{"formula": "transition state of the gas-phase ligand exchange Ir(Me-amd)(CO)2 + Si2H6 → IrH(CO)2 + CH3NC(CH3)N(CH3)SiH2SiH3", "case": "singlet path, step 2 of 2; Me-amd: N,N'-dimethylacetamidinate", "xc": "ωB97X-D3(BJ)", "imaginary frequency magnitude [cm^-1]": 65, "r(Ir–Si) for the extra bond linking the two reactants [Å]": 2.41, "Mayer bond order of the additional Ir–Si bond between the two reactants": 0.68, "Hirshfeld partial charge summed over the first reactant's atoms [e]": 0.15}